Calculated properties

SevenNet-0+D3(BJ) (machine-learned potential) gives Ge substituting for Ga (next to 1 Ga and 3 Se) in InGa3Se2S2 (space group P-3m1) (1 in 18) a ΔE<sub>sub</sub> of 0.52 eV.
optB88-vdW gives substitutional Pt on the Ge site in thortveitite-type indium digermanate (space group C2/m) (1 in 6) (remark: doubtful: it includes the strain energy of another functional's geometry) a ΔE<sub>sub</sub> of 5.73 eV.
r²SCAN gives Pb<sub>4</sub>Mg<sub>3</sub>Se<sub>7</sub> (space group C2/m) an atomic volume of 25.9 Å³ per atom.
r2SCAN+D3(BJ) predicts that a neutral N interstitial in RhCu2Al3 (space group P-3m1) (36-atom cell, from the pure elements) has a defect formation enthalpy ΔH<sub>f</sub> of 0.93 eV.